Task: estimate the PBEsol on HSE06 geometries result for the (O_{N}–C_{N}) defect complex in wurtzite aluminium nitride in P6₃mc, no. 186 (charge -1, spin 1/2, about Cs symmetry, nucleus: Al with 3 N at 1.90 to 1.95 Å and 1 O at 2.02 Å, with the most spin, mean of 2 alike) (remark: this charge is never the stable one).
Answer: ²⁷Al C_Q 8.03 MHz and spin-up minus spin-down electron count in the atom's Voronoi cell 0.176 electrons

Task: estimate the PBEsol on HSE06 geometries result for a Ruᵢ center in α-aluminum(III) oxide in R-3c, no. 167 (charge +1, spin 1/2, about Ci symmetry, nucleus: Al with 6 O at 1.82 to 1.99 Å, 3.73 Å from the atom with the most spin, mean of 2 alike).
Answer: ²⁷Al C_Q -5.39 MHz and spin-up minus spin-down electron count in the atom's Voronoi cell 0.005 electrons